Computed values

ZrNbN2 (space group P4/mmm), cell parameters taken from HfZrN2 | GGA-PBEsol | mean distance to the nearest neighbour 2.263 Å | mean distance from the Nb site to its 6 nearest neighbours 2.264 Å
SbB5P6 (space group Amm2), on the lattice of AlB5P6 | rev-vdW-DF2 | mean distance to the nearest neighbour 1.880 Å | mean distance from the Sb site to its 3 nearest neighbours 2.303 Å
AlSc2B3N6 (space group P-6), cell parameters taken from Ga2AlB3N6 | PBE+D3(BJ) | mean distance to the nearest neighbour 1.544 Å | mean distance from the Sc site to its 3 nearest neighbours 1.987 Å
GaIn3Te2Se2 (space group P3m1), ε_biax = +1% in the (0001) plane, all other strains zero | PBE+D3(BJ) | mean distance to the nearest neighbour 2.709 Å | shortest distance from Ga to its first shell of neighbours 2.632 Å | longest distance from Ga to its first shell of neighbours 2.705 Å